With ωB97X-D3(BJ), we obtain for the gas-phase oxidative addition NbHCp2 + H2O → NbH2Cp2(OH) a Hirshfeld charge on the Nb in the first reactant of 0.39 e, a O-H distance (reacting bond in the second reactant) of 0.96 Å, a O-H Mayer bond order (reacting bond in the second reactant) of 1.00 and a Hirshfeld charge on the O in the second reactant of -0.33 e.